Calculated properties

Crystal; Space group; Method; Density of states within about 0.2 eV of the Fermi level [states/eV per atom]; Mean Fermi velocity [10⁵ m/s]
BaLiZnAl intermetallic; R3m; DFT (r2SCAN); 0.416; 4.452